Calculated properties

At the TASK level, the oxygen-vacancy–sulfur complex near the interface of m-HfO2(001) grown on a-SiO2 (at a depth of 0.2 Å in monoclinic HfO2 from interface 1) (remark: one site in one model; a metastable level in HSE06; the defect moves or rebonds away from this site; includes a wider rearrangement of the stack; the same calculation in HSE06 missed its lab check) shows a height of the +2/+1 charge-state transition level above the valence band maximum of monoclinic HfO2 of 2.43 eV and a height of the +1/0 charge-state transition level above the valence band maximum of monoclinic HfO2 of 0.96 eV.